DFT results

With r²SCAN, we obtain for HfNbGaC (P-6m2) (on the lattice of TiNbGaC) an elastic constant C33 of 381.2 GPa, an elastic constant C44 of 163.5 GPa, a Poisson's ratio (Hill average) of 0.265, a longitudinal speed of sound in a polycrystal of 6.385 km/s, a transverse speed of sound in a polycrystal of 3.611 km/s and an elastic Debye temperature of 496.8 K. With GGA-PBEsol, we obtain for CaCdO2 (No. 123) an elastic constant C33 of 228.9 GPa, an elastic constant C44 of 62.72 GPa, a Poisson's ratio (Hill average) of 0.279, a longitudinal speed of sound in a polycrystal of 6.129 km/s, a transverse speed of sound in a polycrystal of 3.393 km/s and an elastic Debye temperature of 475.2 K. Calculations on CSi7 (No. 115) with GGA-PBEsol yield an elastic constant C33 of 183.2 GPa, an elastic constant C44 of 80.62 GPa, a Poisson's ratio (Hill average) of 0.246, a Vickers hardness (empirical estimate) of 9.948 GPa, a longitudinal speed of sound in a polycrystal of 8.834 km/s and a transverse speed of sound in a polycrystal of 5.124 km/s. Calculations on omega-B2W with HSE06 yield an elastic constant C33 of 770.2 GPa, an elastic constant C44 of 251.3 GPa, a Poisson's ratio (Hill average) of 0.210, a longitudinal speed of sound in a polycrystal of 7.366 km/s, a transverse speed of sound in a polycrystal of 4.462 km/s and an elastic Debye temperature of 704.3 K. Calculations on N4Ti3Y (No. 194) (on the lattice of YHf3N4) with r²SCAN yield an elastic constant C33 of 312.9 GPa, an elastic constant C44 of 92.04 GPa, a Poisson's ratio (Hill average) of 0.179, a longitudinal speed of sound in a polycrystal of 7.312 km/s, a transverse speed of sound in a polycrystal of 4.573 km/s and an elastic Debye temperature of 650.9 K. With HSE06, we obtain for ordered Si0.5Ge0.5 (No. 186) an elastic constant C33 of 192.7 GPa, an elastic constant C44 of 55.02 GPa, a Poisson's ratio (Hill average) of 0.202, a Vickers hardness (empirical estimate) of 9.576 GPa, a longitudinal speed of sound in a polycrystal of 6.590 km/s and a transverse speed of sound in a polycrystal of 4.025 km/s. Calculations on ilmenite-type ZnSiO3 (R-3) with GGA-PBEsol yield an elastic constant C33 of 310.7 GPa, an elastic constant C44 of 27.59 GPa, a Poisson's ratio (Hill average) of 0.349, a longitudinal speed of sound in a polycrystal of 7.575 km/s, a transverse speed of sound in a polycrystal of 3.646 km/s and an elastic Debye temperature of 586.0 K. Calculations on AlOTi2 (No. 194) with HSE06 yield an elastic constant C33 of 303.9 GPa, an elastic constant C44 of 113.7 GPa, a Poisson's ratio (Hill average) of 0.240, a longitudinal speed of sound in a polycrystal of 8.383 km/s, a transverse speed of sound in a polycrystal of 4.904 km/s and an elastic Debye temperature of 695.0 K. With r²SCAN, we obtain for ordered La2Ni3AuSi0.5Ge3.5 (No. 121) an elastic constant C33 of 187.9 GPa, an elastic constant C44 of 69.35 GPa, a Poisson's ratio (Hill average) of 0.296, a longitudinal speed of sound in a polycrystal of 4.756 km/s, a transverse speed of sound in a polycrystal of 2.561 km/s and an elastic Debye temperature of 326.0 K. Calculations on Hf5S3Zr (No. 146) with r²SCAN yield an elastic constant C33 of 217.8 GPa, an elastic constant C44 of 97.10 GPa, a Poisson's ratio (Hill average) of 0.295, a longitudinal speed of sound in a polycrystal of 4.671 km/s, a transverse speed of sound in a polycrystal of 2.518 km/s and an elastic Debye temperature of 311.1 K. With GGA-PBEsol, we obtain for Zn2HfSiO6 (R3) (remark: doubtful: two programs disagree under PBEsol) an elastic constant C33 of 282.5 GPa, a Poisson's ratio (Hill average) of 0.293 and a longitudinal speed of sound in a polycrystal of 7.069 km/s. With HSEsol, we obtain for AlC2GeW4 (No. 187) an elastic constant C33 of 410.1 GPa, an elastic constant C44 of 119.9 GPa, a Poisson's ratio (Hill average) of 0.302, a longitudinal speed of sound in a polycrystal of 5.322 km/s, a transverse speed of sound in a polycrystal of 2.835 km/s and an elastic Debye temperature of 401.1 K. With GGA-PBEsol, we obtain for AsCsKNa (No. 164) an elastic constant C33 of 11.83 GPa, an elastic constant C44 of 9.71 GPa, a Poisson's ratio (Hill average) of 0.230, a longitudinal speed of sound in a polycrystal of 2.756 km/s, a transverse speed of sound in a polycrystal of 1.631 km/s and an elastic Debye temperature of 163.8 K. With optPBE-vdW, we obtain for Al5Co2Pt (No. 139) an elastic constant C33 of 148.9 GPa, an elastic constant C44 of 53.89 GPa, a Poisson's ratio (Hill average) of 0.343, a longitudinal speed of sound in a polycrystal of 5.501 km/s, a transverse speed of sound in a polycrystal of 2.688 km/s and an elastic Debye temperature of 377.1 K. With GGA-PBEsol, we obtain for AgAlSe2 (No. 84) an elastic constant C33 of 46.08 GPa, an elastic constant C44 of 1.90 GPa, a Poisson's ratio (Hill average) of 0.308, a longitudinal speed of sound in a polycrystal of 2.026 km/s, a transverse speed of sound in a polycrystal of 1.068 km/s and an elastic Debye temperature of 117.0 K. Calculations on Mn5Ta4Ti (No. 123) with HSE06 yield an elastic constant C33 of 492.4 GPa, an elastic constant C44 of 107.8 GPa, a Poisson's ratio (Hill average) of 0.260, a longitudinal speed of sound in a polycrystal of 5.823 km/s, a transverse speed of sound in a polycrystal of 3.314 km/s and an elastic Debye temperature of 456.4 K. With GGA-PBEsol, we obtain for Ba2PbS3 (No. 164) an elastic constant C33 of 73.35 GPa, an elastic constant C44 of 38.72 GPa, a Poisson's ratio (Hill average) of 0.279, a longitudinal speed of sound in a polycrystal of 3.989 km/s, a transverse speed of sound in a polycrystal of 2.209 km/s and an elastic Debye temperature of 236.7 K. Calculations on Mg2CoAl (P63/mmc) with r²SCAN yield an elastic constant C33 of 87.08 GPa, an elastic constant C44 of 51.57 GPa, a Poisson's ratio (Hill average) of 0.288, a longitudinal speed of sound in a polycrystal of 6.159 km/s, a transverse speed of sound in a polycrystal of 3.361 km/s and an elastic Debye temperature of 438.2 K. Calculations on Au2Cu2La (No. 139) with GGA-PBEsol yield an elastic constant C33 of 140.6 GPa, an elastic constant C44 of 7.14 GPa, a Poisson's ratio (Hill average) of 0.448, a longitudinal speed of sound in a polycrystal of 3.271 km/s, a transverse speed of sound in a polycrystal of 1.007 km/s and an elastic Debye temperature of 127.6 K. With GGA-PBEsol, we obtain for Hf2Sn (No. 194) an elastic constant C33 of 254.4 GPa, an elastic constant C44 of 46.85 GPa, a Poisson's ratio (Hill average) of 0.294, a longitudinal speed of sound in a polycrystal of 3.981 km/s, a transverse speed of sound in a polycrystal of 2.149 km/s and an elastic Debye temperature of 259.5 K. Calculations on Mo8Ni (No. 139) with GGA-PBEsol yield an elastic constant C33 of 412.4 GPa, an elastic constant C44 of 87.00 GPa, a Poisson's ratio (Hill average) of 0.353, a longitudinal speed of sound in a polycrystal of 6.116 km/s, a transverse speed of sound in a polycrystal of 2.918 km/s and an elastic Debye temperature of 397.3 K. Calculations on Sn2PtTe6 (P-3m1) with rev-vdW-DF2 yield an elastic constant C33 of 62.77 GPa, an elastic constant C44 of 10.25 GPa and a Poisson's ratio (Hill average) of 0.373. With GGA-PBEsol, we obtain for Mg5Na (No. 191) (on the lattice of SrMg5) an elastic constant C33 of 66.78 GPa, an elastic constant C44 of 18.85 GPa, a Poisson's ratio (Hill average) of 0.205, a longitudinal speed of sound in a polycrystal of 5.661 km/s, a transverse speed of sound in a polycrystal of 3.449 km/s and an elastic Debye temperature of 376.5 K. With r²SCAN, we obtain for MgY3Ga2 (P4/mmm) an elastic constant C33 of 78.83 GPa, an elastic constant C44 of 54.87 GPa, a Poisson's ratio (Hill average) of 0.250, a longitudinal speed of sound in a polycrystal of 4.655 km/s, a transverse speed of sound in a polycrystal of 2.688 km/s and an elastic Debye temperature of 307.3 K.